## clean amorphous InGaZnO4, surface Ga atom (bonded to 3 O; 2.5 Å below the adsorbate-free surface's top heavy atom) beside reacted Si2H6 (split into H3OSi (with O from the slab, with no bond to the surface) and SiH3 (on O)), coverage = 0.86/nm2
r2SCAN on r2SCAN+rVV10 geometries results
remark: one small patch, and a learned potential made the glass; other products may be lower
Bader charge of Ga (ground state): 1.35 e
Bader charge of Ga (with the core hole, counting its charge): 1.54 e